Simulation summary

Formula, Space group, Method, Result
Ga4PdPt2Sr, R-3m, r²SCAN, Fermi-level DOS projected onto Sr 4d orbitals (per eV per Sr atom) 0.25; Fermi-level DOS projected onto Pd 4d orbitals (per eV per Pd atom) 0.20; Fermi-level DOS projected onto Pt 5d orbitals (per eV per Pt atom) 0.23; Fermi-level DOS projected onto Ga 4s orbitals (per eV per Ga atom) 0.056; Fermi-level DOS projected onto Ga 4p orbitals (per eV per Ga atom) 0.24
BaCuSi2As3, Pnma, r²SCAN, valence-band separation Ev1 − Ev2 0.00 eV
Bi4Rh4Sr3, I-43m, r2SCAN+rVV10, 4d orbital population per Rh atom (occupied states) 8.5; centroid of the occupied Rh 4d PDOS (EF = 0) -2.49 eV; 6s orbital population per Bi atom (occupied states) 1.7; centroid of the occupied Bi 6s PDOS (EF = 0) -11.63 eV; 6p orbital population per Bi atom (occupied states) 3.8; centroid of the occupied Bi 6p PDOS (EF = 0) -3.36 eV
BaCoCuLaO5, P4mm, HSE06, highest Co on-site moment magnitude within atom-centered spheres 2.79 μ_B; highest Cu on-site moment magnitude within atom-centered spheres 0.69 μ_B; highest O on-site moment magnitude within atom-centered spheres 0.34 μ_B
CrRu5Ti6, Immm, r²SCAN, saturation magnetic polarisation Js 0.087 T; spin polarization at EF -59 %
Al4Co3Fe, P4/mmm, r²SCAN, magnetization M 0.00 μB per atom
Sc4RuAl3, P4/mmm, r²SCAN, first-neighbor distance r(Sc–Ru) 2.77 Å; first-neighbor distance r(Sc–Al) 2.91 Å
CuAgAu, C2/m, r²SCAN, interband contribution to ε2 at 3 eV 6.0; interband contribution to ε2 at 5 eV 4.5